DFT results

L12 Ir3Ta in Pm-3m | DFT-r2SCAN | field gradient Vzz (Ir): -1.51 ×10²¹ V/m² | field gradient's asymmetry (Ir): 0.00 | quadrupole coupling size (Ir): 29.7 MHz | highest NQR line (Ir): 14.9 MHz
hexagonal PdMnGe in P-62m | r2SCAN + SOC | orbital moments (spins along c, Mn): 0.011 μB | orbital moments (spins along c, Pd): 0.002 μB | orbital moments (spins along a, Mn): 0.011 μB
triclinic SrZrP2O8 in P-1, point defect Zr_Sr | r2SCAN with HSE06 band edges (remark: further charges may be stable) | transition level below conduction band (+1/0): 0.89 eV
tetragonal ordered Ta0.5Nb0.5Ir in P4/mmm | DFT-r2SCAN | quadrupole coupling size (Nb): 2.28 MHz | highest NQR line (Nb): 0.380 MHz | field gradient Vzz (Ir): 4.07 ×10²¹ V/m² | field gradient's asymmetry (Ir): 0.12 | quadrupole coupling size (Ir): 80.4 MHz | highest NQR line (Ir): 40.3 MHz